Formula	Symmetry	Method	Onset of direct absorption at 10 per μm [eV]	Direct absorption at 589 nm [per μm]	Efficiency of an ideal solar cell 0.5 μm thick by direct absorption [%]
Cs2NaIrF6	Fm-3m, cubic	r2SCAN shifted to the HSE06 gap	8.51	0.00	0.0
Pb2NiTeO6	Fm-3m, cubic	r2SCAN+U shifted to the HSE06 gap	4.62	0.00	0.0
Rb6VCl8	Fm-3m, cubic	r2SCAN+U+rVV10 shifted to the HSE06 gap	6.48	0.00	0.0
Ba2RuH6	Fm-3m, cubic	r2SCAN shifted to the HSE06 gap	4.76	0.00	0.9